Within r²SCAN+rVV10, tetragonal Tl2Nb5Te2 (space group P4/mmm) is found to have a shear modulus of 23 GPa and a modulus of elasticity of 60 GPa.
Within DFT-PBEsol, cubic SnInRh (space group F-43m) is found to have a shear modulus of 34 GPa and a modulus of elasticity of 91 GPa.
Within DFT (r2SCAN), rhombohedral Sc3Lu3Gd10O24 (space group R3) is found to have a shear modulus of 64 GPa and a modulus of elasticity of 168 GPa.
GaO(OH) (space group R3m) was studied in r²SCAN+rVV10, where its shear modulus equals 49 GPa and its modulus of elasticity equals 130 GPa.
Within DFT (r2SCAN), tetragonal Zn2CuSc3N (space group P4/nmm) is found to have a shear modulus of 61 GPa and a modulus of elasticity of 155 GPa.
Within DFT (r2SCAN), rhombohedral GaSc3O6 (space group R-3) is found to have a shear modulus of 86 GPa and a modulus of elasticity of 223 GPa.
Within DFT (r2SCAN), hexagonal MoW3C4 (space group P63/mmc) is found to have a shear modulus of 204 GPa and a modulus of elasticity of 521 GPa.
orthorhombic W3Te2Se4 (space group Cmcm) was studied in DFT (r2SCAN), where its shear modulus equals 24 GPa and its modulus of elasticity equals 58 GPa.
rhombohedral Zr5Sc3N8 (space group R-3m) was studied in r²SCAN+rVV10, where its shear modulus equals 177 GPa and its modulus of elasticity equals 429 GPa.
tetragonal BiIn2Sb (space group I-42d) was studied in r²SCAN+rVV10, where its shear modulus equals 19 GPa and its modulus of elasticity equals 51 GPa.
Within r²SCAN+rVV10, tetragonal SnCdRb2Te4 (space group I-42m) is found to have a shear modulus of 12 GPa and a modulus of elasticity of 31 GPa.
rhombohedral Ni3Ce (space group R-3m) was studied in r²SCAN+rVV10, where its shear modulus equals 55 GPa and its modulus of elasticity equals 147 GPa.
tetragonal LaCaAsTe (space group P4/mmm) was studied in DFT-PBEsol, where its shear modulus equals 33 GPa and its modulus of elasticity equals 83 GPa.
Within DFT (r2SCAN), monoclinic Zr3O3N2 (space group C2/c) is found to have a shear modulus of 59 GPa and a modulus of elasticity of 158 GPa.
Within r²SCAN+U+rVV10, TiWO5 (space group P4/n) is found to have a shear modulus of 45 GPa and a modulus of elasticity of 101 GPa.
monoclinic Cs11Sb3O13 (space group Pm) was studied in DFT (r2SCAN), where its shear modulus equals 6 GPa and its modulus of elasticity equals 15 GPa.
Within DFT-PBEsol, orthorhombic strontium metaborate (SrB2O4) (space group Pbcn) is found to have a shear modulus of 37 GPa and a modulus of elasticity of 96 GPa.
ZrCu4Ag (space group F-43m) was studied in DFT (r2SCAN), where its shear modulus equals 69 GPa and its modulus of elasticity equals 180 GPa.
Within DFT (r2SCAN), TaPt3 (space group Pmmn) is found to have a shear modulus of 97 GPa and a modulus of elasticity of 261 GPa.
Within DFT (r2SCAN), Mg8TiHg6Zn (space group Pmm2) is found to have a shear modulus of 22 GPa and a modulus of elasticity of 59 GPa.
tetragonal Ga4ZnBeIr6 (space group P4mm) was studied in DFT (r2SCAN), where its shear modulus equals 106 GPa and its modulus of elasticity equals 278 GPa.
Within r²SCAN+rVV10, orthorhombic selenium dioxide (SeO2) (space group P212121) is found to have a shear modulus of 20 GPa and a modulus of elasticity of 48 GPa.
CsAsO3 (space group P21/c) was studied in r²SCAN+rVV10, where its shear modulus equals 10 GPa and its modulus of elasticity equals 27 GPa.
K3AgTe (space group R3c) was studied in r²SCAN+rVV10, where its shear modulus equals 2 GPa and its modulus of elasticity equals 6 GPa.